Simulation summary

La2SbF2Cl (P4mm) was studied in r2SCAN, where its calculated band gap equals 0.5 eV.

copper gallium sulfide (CuGaS2) (#123) (under uniaxial strain of -1.6% in the [001] direction) was studied in PBEsol+D3, where its density of states within about 0.2 eV of the Fermi level equals 0.369 states/eV per atom and its mean Fermi velocity equals 7.054 10⁵ m/s.

NaLaVO4 (I4mm) (no spin) was studied in PBE, where its energy relative to the ferromagnetic start equals 59.75 meV per V atom.

cadmium zinc oxide (CdZnO2) (#26) (under uniaxial strain of +3% in the [001] direction) was studied in mBJ, where its calculated band gap equals 1.8 eV.

full-Heusler MnNi2Sn (under uniaxial strain of +1% in the [110] direction) was studied in PBEsol, where its density equals 9.105 g/cm³, its mean distance to the nearest neighbour equals 2.579 Å, its shortest distance from Mn to its first shell of neighbours equals 2.578 Å, its longest distance from Mn to its first shell of neighbours equals 2.589 Å and its mean transverse strain equals -0.406 %.

Within Stillinger-Weber (force field), cadmium zinc selenide (Cd3ZnSe4) (#8) is found to have a shear modulus (Hill average) of 31.13 GPa, a Young's modulus (Hill average) of 79.00 GPa, a Poisson's ratio (Hill average) of 0.269, a longitudinal speed of sound in a polycrystal of 4.173 km/s, a transverse speed of sound in a polycrystal of 2.346 km/s and an elastic Debye temperature of 261.1 K.

Within PBE, SrCaTiSnO6 (#82) is found to have an electron effective mass of 0.70 electron masses.

HfZr2SnO8 (C222) was studied in PBEsol, where its volume equals 14 Å³ per atom.

intermetallic Ta3NbCo8 (#160) (FM) was studied in PBE, where its density of states within about 0.4 eV of the Fermi level equals 1.486 states/eV per atom, its spin polarisation near the Fermi level equals -10.02 % and its largest spin moment on one atom equals 0.334 μB.

indium niobium telluride (InNbTe4) (#74) was studied in r2SCAN, where its formation energy equals -0.3 eV per atom.

K2SbNbO6 (#25) (biaxially strained by -2% in the (100) plane) was studied in PBE0@PBE, where its calculated smallest direct gap equals 4.117 eV.

Within PBE, SnGe (F-43m) is found to have an energy relative to the R-3m structure of -77.00 meV/atom.